Calculated properties

RbSrPO4 [Pnma], electrons
functional: HSE06 with spin–orbit coupling
Seebeck coefficient (1e+18 cm⁻³ doping, 600 K): -478 μV K⁻¹
Seebeck coefficient (1e+19 cm⁻³ doping, 600 K): -282 μV K⁻¹
Seebeck coefficient (1e+20 cm⁻³ doping, 600 K): -112 μV K⁻¹

CuAu2InO6 [C2/c], electrons
functional: r2SCAN with spin–orbit coupling
remark: The undoped crystal's own electrons and holes change the coefficient by 10 μV/K or more up to 10¹⁸ per cm³ at 600 K and up to 10²⁰ at 900 K, and the second set's often at heavier doping and lower temperature too. Those values hang on the gap, and on giving electrons and holes the same relaxation time. r2SCAN usually makes a gap too narrow. HSE06 gives these bands a gap of 1.81 eV
Seebeck coefficient (1e+18 cm⁻³ doping, 600 K): -480 μV K⁻¹
Seebeck coefficient (1e+19 cm⁻³ doping, 600 K): -524 μV K⁻¹
Seebeck coefficient (1e+20 cm⁻³ doping, 600 K): -333 μV K⁻¹
Seebeck coefficient (1e+21 cm⁻³ doping, 600 K): -134 μV K⁻¹

Li3Zn2SbO6 [C2/m], electrons
functional: HSE06 with spin–orbit coupling
Seebeck coefficient (1e+18 cm⁻³ doping, 600 K): -473 μV K⁻¹
Seebeck coefficient (1e+19 cm⁻³ doping, 600 K): -278 μV K⁻¹
Seebeck coefficient (1e+20 cm⁻³ doping, 600 K): -110 μV K⁻¹

V3LaO9 [C222_1, #20], electron carriers
functional: HSE06 with spin–orbit coupling
Seebeck coefficient (1e+18 cm⁻³ doping, 600 K): -737 μV K⁻¹
Seebeck coefficient (1e+19 cm⁻³ doping, 600 K): -539 μV K⁻¹
Seebeck coefficient (1e+20 cm⁻³ doping, 600 K): -341 μV K⁻¹
Seebeck coefficient (1e+21 cm⁻³ doping, 600 K): -150 μV K⁻¹

antipolar orthorhombic zirconium oxide, electron carriers
functional: HSE06 with spin–orbit coupling
Seebeck coefficient (1e+18 cm⁻³ doping, 600 K): -684 μV K⁻¹
Seebeck coefficient (1e+19 cm⁻³ doping, 600 K): -486 μV K⁻¹
Seebeck coefficient (1e+20 cm⁻³ doping, 600 K): -293 μV K⁻¹
Seebeck coefficient (1e+21 cm⁻³ doping, 600 K): -126 μV K⁻¹

Ba2Pd(AsO4)2 [C2/m], electrons
functional: HSE06 with spin–orbit coupling
Seebeck coefficient (1e+18 cm⁻³ doping, 600 K): -742 μV K⁻¹
Seebeck coefficient (1e+19 cm⁻³ doping, 600 K): -543 μV K⁻¹
Seebeck coefficient (1e+20 cm⁻³ doping, 600 K): -344 μV K⁻¹
Seebeck coefficient (1e+21 cm⁻³ doping, 600 K): -137 μV K⁻¹

K2Zr(IO3)6 [R-3], electrons
functional: HSE06 with spin–orbit coupling
Seebeck coefficient (1e+18 cm⁻³ doping, 600 K): -725 μV K⁻¹
Seebeck coefficient (1e+19 cm⁻³ doping, 600 K): -526 μV K⁻¹
Seebeck coefficient (1e+20 cm⁻³ doping, 600 K): -328 μV K⁻¹
Seebeck coefficient (1e+21 cm⁻³ doping, 600 K): -128 μV K⁻¹

scandium pyrogermanate [Fd-3m, #227], hole carriers
functional: HSE06 with spin–orbit coupling
Seebeck coefficient (1e+18 cm⁻³ doping, 600 K): 834 μV K⁻¹
Seebeck coefficient (1e+19 cm⁻³ doping, 600 K): 635 μV K⁻¹
Seebeck coefficient (1e+20 cm⁻³ doping, 600 K): 437 μV K⁻¹
Seebeck coefficient (1e+21 cm⁻³ doping, 600 K): 240 μV K⁻¹

RbAlF4 [P4/mmm], holes
functional: HSE06 with spin–orbit coupling
Seebeck coefficient (1e+18 cm⁻³ doping, 600 K): 868 μV K⁻¹
Seebeck coefficient (1e+19 cm⁻³ doping, 600 K): 670 μV K⁻¹
Seebeck coefficient (1e+20 cm⁻³ doping, 600 K): 471 μV K⁻¹
Seebeck coefficient (1e+21 cm⁻³ doping, 600 K): 275 μV K⁻¹

GaSiTe [R-3m], electrons
functional: HSE06 with spin–orbit coupling
Seebeck coefficient (1e+18 cm⁻³ doping, 600 K): -579 μV K⁻¹
Seebeck coefficient (1e+19 cm⁻³ doping, 600 K): -382 μV K⁻¹
Seebeck coefficient (1e+20 cm⁻³ doping, 600 K): -198 μV K⁻¹
Seebeck coefficient (1e+21 cm⁻³ doping, 600 K): -84 μV K⁻¹

ordered In0.5Al0.5N [Pna2_1, #33], hole carriers
functional: HSE06 with spin–orbit coupling
Seebeck coefficient (1e+18 cm⁻³ doping, 600 K): 765 μV K⁻¹
Seebeck coefficient (1e+19 cm⁻³ doping, 600 K): 567 μV K⁻¹
Seebeck coefficient (1e+20 cm⁻³ doping, 600 K): 371 μV K⁻¹
Seebeck coefficient (1e+21 cm⁻³ doping, 600 K): 187 μV K⁻¹

BaGe6N8 [Imm2, #44], electron carriers
functional: HSE06 with spin–orbit coupling
Seebeck coefficient (1e+18 cm⁻³ doping, 600 K): -630 μV K⁻¹
Seebeck coefficient (1e+19 cm⁻³ doping, 600 K): -433 μV K⁻¹
Seebeck coefficient (1e+20 cm⁻³ doping, 600 K): -243 μV K⁻¹
Seebeck coefficient (1e+21 cm⁻³ doping, 600 K): -95 μV K⁻¹

CdC2O2N2H6I2 [P-1, #2], hole carriers
functional: HSE06 with spin–orbit coupling
Seebeck coefficient (1e+18 cm⁻³ doping, 600 K): 682 μV K⁻¹
Seebeck coefficient (1e+19 cm⁻³ doping, 600 K): 483 μV K⁻¹
Seebeck coefficient (1e+20 cm⁻³ doping, 600 K): 283 μV K⁻¹
Seebeck coefficient (1e+21 cm⁻³ doping, 600 K): 70 μV K⁻¹

SnAu2SrSe4 [I222, #23], electron carriers
functional: r2SCAN with spin–orbit coupling
remark: The undoped crystal's own electrons and holes change the coefficient by 10 μV/K or more up to 10¹⁸ per cm³ at 900 K, and the second set's often at heavier doping and lower temperature too. Those values hang on the gap, and on giving electrons and holes the same relaxation time. r2SCAN usually makes a gap too narrow. HSE06 gives these bands a gap of 1.28 eV
Seebeck coefficient (1e+18 cm⁻³ doping, 600 K): -570 μV K⁻¹
Seebeck coefficient (1e+19 cm⁻³ doping, 600 K): -377 μV K⁻¹
Seebeck coefficient (1e+20 cm⁻³ doping, 600 K): -212 μV K⁻¹
Seebeck coefficient (1e+21 cm⁻³ doping, 600 K): -96 μV K⁻¹

orthorhombic barium metaniobate [C222_1, #20], hole carriers
functional: HSE06 with spin–orbit coupling
remark: The holes are so heavy that they may hop rather than move in bands, which the calculation assumes
Seebeck coefficient (1e+18 cm⁻³ doping, 600 K): 780 μV K⁻¹
Seebeck coefficient (1e+19 cm⁻³ doping, 600 K): 582 μV K⁻¹
Seebeck coefficient (1e+20 cm⁻³ doping, 600 K): 384 μV K⁻¹
Seebeck coefficient (1e+21 cm⁻³ doping, 600 K): 188 μV K⁻¹

NbIrSr2O6 [C2/m, #12], hole carriers
functional: HSE06 with spin–orbit coupling
Seebeck coefficient (1e+18 cm⁻³ doping, 600 K): 800 μV K⁻¹
Seebeck coefficient (1e+19 cm⁻³ doping, 600 K): 601 μV K⁻¹
Seebeck coefficient (1e+20 cm⁻³ doping, 600 K): 403 μV K⁻¹
Seebeck coefficient (1e+21 cm⁻³ doping, 600 K): 208 μV K⁻¹

MgGa2TiO6 [R3], electrons
functional: HSE06 with spin–orbit coupling
Seebeck coefficient (1e+18 cm⁻³ doping, 600 K): -848 μV K⁻¹
Seebeck coefficient (1e+19 cm⁻³ doping, 600 K): -649 μV K⁻¹
Seebeck coefficient (1e+20 cm⁻³ doping, 600 K): -451 μV K⁻¹
Seebeck coefficient (1e+21 cm⁻³ doping, 600 K): -253 μV K⁻¹

InCdAgSe3 [Cm, #8], hole carriers
functional: r2SCAN with spin–orbit coupling
remark: The undoped crystal's own electrons and holes change the coefficient by 10 μV/K or more up to 10¹⁸ per cm³ at 300 K, up to 10¹⁹ at 600 K and up to 10²⁰ at 900 K, and the second set's often at heavier doping and lower temperature too. Those values, of which some even have their sign reversed, hang on the gap, and on giving electrons and holes the same relaxation time. r2SCAN usually makes a gap too narrow. HSE06 gives these bands a gap of 0.71 eV
Seebeck coefficient (1e+18 cm⁻³ doping, 600 K): -73 μV K⁻¹
Seebeck coefficient (1e+19 cm⁻³ doping, 600 K): 256 μV K⁻¹
Seebeck coefficient (1e+20 cm⁻³ doping, 600 K): 221 μV K⁻¹
Seebeck coefficient (1e+21 cm⁻³ doping, 600 K): 57 μV K⁻¹

BaYS2F [P4/mmm], electrons
functional: r2SCAN with spin–orbit coupling
Seebeck coefficient (1e+18 cm⁻³ doping, 600 K): -498 μV K⁻¹
Seebeck coefficient (1e+19 cm⁻³ doping, 600 K): -302 μV K⁻¹
Seebeck coefficient (1e+20 cm⁻³ doping, 600 K): -129 μV K⁻¹

HgCs2Se2 [Pbam, #55], hole carriers
functional: r2SCAN with spin–orbit coupling
Seebeck coefficient (1e+18 cm⁻³ doping, 600 K): 755 μV K⁻¹
Seebeck coefficient (1e+19 cm⁻³ doping, 600 K): 556 μV K⁻¹
Seebeck coefficient (1e+20 cm⁻³ doping, 600 K): 359 μV K⁻¹
Seebeck coefficient (1e+21 cm⁻³ doping, 600 K): 168 μV K⁻¹

paraelectric antimony sulfide iodide [Pnma, #62], electron carriers
functional: HSE06 with spin–orbit coupling
Seebeck coefficient (1e+18 cm⁻³ doping, 600 K): -600 μV K⁻¹
Seebeck coefficient (1e+19 cm⁻³ doping, 600 K): -402 μV K⁻¹
Seebeck coefficient (1e+20 cm⁻³ doping, 600 K): -208 μV K⁻¹
Seebeck coefficient (1e+21 cm⁻³ doping, 600 K): -53 μV K⁻¹

Sc2O2S [P-3m1], holes
functional: HSE06 with spin–orbit coupling
Seebeck coefficient (1e+18 cm⁻³ doping, 600 K): 675 μV K⁻¹
Seebeck coefficient (1e+19 cm⁻³ doping, 600 K): 477 μV K⁻¹
Seebeck coefficient (1e+20 cm⁻³ doping, 600 K): 282 μV K⁻¹
Seebeck coefficient (1e+21 cm⁻³ doping, 600 K): 101 μV K⁻¹

spinel mercury indium sulfide, electron carriers
functional: r2SCAN with spin–orbit coupling
Seebeck coefficient (1e+18 cm⁻³ doping, 600 K): -286 μV K⁻¹
Seebeck coefficient (1e+19 cm⁻³ doping, 600 K): -119 μV K⁻¹

NiTmSb [F-43m, #216], electron carriers
functional: HSE06
Seebeck coefficient (1e+18 cm⁻³ doping, 600 K): -22 μV K⁻¹
Seebeck coefficient (1e+19 cm⁻³ doping, 600 K): -397 μV K⁻¹
Seebeck coefficient (1e+20 cm⁻³ doping, 600 K): -262 μV K⁻¹
Seebeck coefficient (1e+21 cm⁻³ doping, 600 K): -90 μV K⁻¹

KNO3 [R3m], holes
functional: r2SCAN with spin–orbit coupling
Seebeck coefficient (1e+18 cm⁻³ doping, 600 K): 781 μV K⁻¹
Seebeck coefficient (1e+19 cm⁻³ doping, 600 K): 583 μV K⁻¹
Seebeck coefficient (1e+20 cm⁻³ doping, 600 K): 385 μV K⁻¹
Seebeck coefficient (1e+21 cm⁻³ doping, 600 K): 195 μV K⁻¹

LaZr2F11 [Ibam], electrons
functional: r2SCAN with spin–orbit coupling
Seebeck coefficient (1e+18 cm⁻³ doping, 600 K): -747 μV K⁻¹
Seebeck coefficient (1e+19 cm⁻³ doping, 600 K): -548 μV K⁻¹
Seebeck coefficient (1e+20 cm⁻³ doping, 600 K): -350 μV K⁻¹
Seebeck coefficient (1e+21 cm⁻³ doping, 600 K): -151 μV K⁻¹

CuNbO3 [P21/c], electrons
functional: r2SCAN with spin–orbit coupling
remark: The undoped crystal's own electrons and holes change the coefficient by 10 μV/K or more up to 10¹⁸ per cm³ at 600 K and up to 10¹⁹ at 900 K, and the second set's often at heavier doping and lower temperature too. Those values hang on the gap, and on giving electrons and holes the same relaxation time. r2SCAN usually makes a gap too narrow. HSE06 gives these bands a gap of 1.80 eV
Seebeck coefficient (1e+18 cm⁻³ doping, 600 K): -663 μV K⁻¹
Seebeck coefficient (1e+19 cm⁻³ doping, 600 K): -483 μV K⁻¹
Seebeck coefficient (1e+20 cm⁻³ doping, 600 K): -293 μV K⁻¹
Seebeck coefficient (1e+21 cm⁻³ doping, 600 K): -140 μV K⁻¹

InZnF3 [Cmcm, #63], electron carriers
functional: HSE06 with spin–orbit coupling
Seebeck coefficient (1e+18 cm⁻³ doping, 600 K): -516 μV K⁻¹
Seebeck coefficient (1e+19 cm⁻³ doping, 600 K): -470 μV K⁻¹
Seebeck coefficient (1e+20 cm⁻³ doping, 600 K): -272 μV K⁻¹
Seebeck coefficient (1e+21 cm⁻³ doping, 600 K): -63 μV K⁻¹

As2Se2S [R3m, #160], hole carriers
functional: r2SCAN with spin–orbit coupling
remark: The undoped crystal's own electrons and holes change the coefficient by 10 μV/K or more up to 10¹⁸ per cm³ at 600 K and up to 10¹⁹ at 900 K, and the second set's often at heavier doping and lower temperature too. Those values hang on the gap, and on giving electrons and holes the same relaxation time. r2SCAN usually makes a gap too narrow. HSE06 gives these bands a gap of 0.97 eV
Seebeck coefficient (1e+18 cm⁻³ doping, 600 K): 666 μV K⁻¹
Seebeck coefficient (1e+19 cm⁻³ doping, 600 K): 493 μV K⁻¹
Seebeck coefficient (1e+20 cm⁻³ doping, 600 K): 299 μV K⁻¹
Seebeck coefficient (1e+21 cm⁻³ doping, 600 K): 122 μV K⁻¹

potassium niobium oxide [Amm2, #38], electron carriers
functional: HSE06 with spin–orbit coupling
Seebeck coefficient (1e+18 cm⁻³ doping, 600 K): -551 μV K⁻¹
Seebeck coefficient (1e+19 cm⁻³ doping, 600 K): -356 μV K⁻¹
Seebeck coefficient (1e+20 cm⁻³ doping, 600 K): -191 μV K⁻¹
Seebeck coefficient (1e+21 cm⁻³ doping, 600 K): -107 μV K⁻¹

LuSeO3F [P2_1/m, #11], electron carriers
functional: HSE06 with spin–orbit coupling
Seebeck coefficient (1e+18 cm⁻³ doping, 600 K): -657 μV K⁻¹
Seebeck coefficient (1e+19 cm⁻³ doping, 600 K): -459 μV K⁻¹
Seebeck coefficient (1e+20 cm⁻³ doping, 600 K): -265 μV K⁻¹
Seebeck coefficient (1e+21 cm⁻³ doping, 600 K): -101 μV K⁻¹

Rb2Te5 [C2/m, #12], electron carriers
functional: r2SCAN with spin–orbit coupling
remark: The undoped crystal's own electrons and holes change the coefficient by 10 μV/K or more up to 10¹⁸ per cm³ at 600 K and up to 10¹⁹ at 900 K, and the second set's often at heavier doping and lower temperature too. Those values hang on the gap, and on giving electrons and holes the same relaxation time. r2SCAN usually makes a gap too narrow. HSE06 gives these bands a gap of 0.76 eV
Seebeck coefficient (1e+18 cm⁻³ doping, 600 K): -453 μV K⁻¹
Seebeck coefficient (1e+19 cm⁻³ doping, 600 K): -432 μV K⁻¹
Seebeck coefficient (1e+20 cm⁻³ doping, 600 K): -244 μV K⁻¹
Seebeck coefficient (1e+21 cm⁻³ doping, 600 K): -74 μV K⁻¹